Compound & Space group & Case & Functional & Remark & Result \\
\hline
beta-polonium & - & neutral Ar interstitial, relative to the pure elements, supercell of 32 atoms & r²SCAN & doubtful: it includes the strain energy of another functional's geometry & ΔE$_f$ 3.11 eV \\
YScPd$_4$Sn$_2$ & No. 166 & - & LDA & - & computed band gap 0.00 eV \\
Au$_5$Cu$_6$Zn & No. 71 & Hg incorporated on the Au sublattice (site 2 of 3), 1 out of 15 & r2SCAN+D3(BJ)-ATM & - & substitution energy E$_{sub}$ 0.50 eV \\
ordered Sn$_{0.5}$Ge$_{0.5}$Se$_2$ & No. 15 & - & r²SCAN & - & directional harmonic mean hole mass ⟨1/m$_h$*⟩⁻¹ 0.403 mₑ \\
CaLaN$_4$ & No. 5 & - & PBEsol & - & electronic density of states near the Fermi level (within about 0.4 eV) 0.447 states/eV per atom \\
LaAu3Al3 & Pmmn & (010) surface, 10.6 Å film & HSE06 & - & workfunction 4.12 eV \\
NiVO$_4$ & No. 15 & - & PBEsol & doubtful: the gap is so narrow that the bands may be crossed or inverted & computed band gap 0.08 eV \\
ordered Mg$_{0.5}$Cd$_{0.25}$Hg$_{0.25}$Te & No. 156 & - & PET-OMAD-S (machine-learned potential) & - & lowest zone-center optical phonon frequency (negative if imaginary) 18.47 cm-1 \\
BaAu2Sn & R-3m & Cu substituting for Au, 1 in 16 & HSE12s & - & electronic density of states near the Fermi level (within about 0.4 eV) 0.330 states/eV per atom \\
CaYO4 & Cm & (010) surface, 7.5 Å film & PBEsol & - & ionisation energy 5.03 eV \\
CuInGeO$_4$ & No. 9 & Ga incorporated on the Ge sublattice, 1 out of 4 & PBEsol & - & total spin moment per cell 1 μB; largest local spin magnetic moment μ$_{spin}$ 0.252 μB \\
ZrNi$_2$Ga & - & (110)-cut slab, ca. 8 Å thick & AM05 & - & workfunction 3.46 eV \\